| Crystal | Space group | Method | Remark | Result |
|---|---|---|---|---|
| U2Al3C4 | P63/mmc | r2SCAN meta-GGA | - | intensity reflection coefficient at 450 nm 36 %; intensity reflection coefficient at 550 nm 40 %; intensity reflection coefficient at 633 nm 36 %; intensity reflection coefficient at 650 nm 36 % |
| FeMnYSi2 | I-4m2, No. 119 | r2SCAN meta-GGA | metallic, and in good metals electrons carry most of the heat | K/G 1.30; v_l 6.36 km s⁻¹; sound velocity v_T (shear mode) 3.92 km s⁻¹; mean sound velocity v_m 4.32 km s⁻¹; θ_D 512 K; minimum lattice contribution to the thermal conductivity 1.2 W/(m·K) |
| Pd9VNb2 | P4/mmm, No. 123 | r2SCAN+SOC | - | anisotropy constant K 0.31 MJ/m³; magnetocrystalline anisotropy energy 0.36 meV per magnetic atom |
| TiCrCuSe4 | Imma, No. 74 | r2SCAN meta-GGA | - | Cu 3d contribution to N(E_F) in states per eV per Cu atom 0.046; Cr 3d contribution to N(E_F) in states per eV per Cr atom 0.017; Ti 3d contribution to N(E_F) in states per eV per Ti atom 0.25; Se 4p contribution to N(E_F) in states per eV per Se atom 0.040 |